Calculated properties

rev-vdW-DF2 run on K2TiBr4I2 (001) surface in C2/m, No. 12, 18.7 Å thick layer (remark: doubtful: it includes the strain energy of another functional's geometry) finished: γ_surf = 0.12 J/m²